| crystal | space group | functional | excess of the least direct gap over the band gap by DD-r2SCANH [eV] |
|---|---|---|---|
| ScTe2O5Cl | P-1 | DD-r2SCANH with spin-orbit coupling | 0.09 |